Computed values

Pb2SeTe in R-3m; PET-OMAD-S (machine-learned potential); formation energy from the elements: -0.45 eV per atom
MnS2 in Fd-3m; PET-OMat-S (machine-learned potential); formation energy from the elements: -0.58 eV per atom; vs experiment: MnS2 (Pa-3): formation enthalpy -53.5 kcal/mol (298 K)
Ni2Pt3Co2Mn in P4mm; GGA-PBEsol; formation energy from the elements: -0.02 eV per atom
Li4CoCuIn2 in R3m; GGA-PBE (remark: doubtful: it includes the strain energy of another functional's geometry); formation energy from the elements: -0.08 eV per atom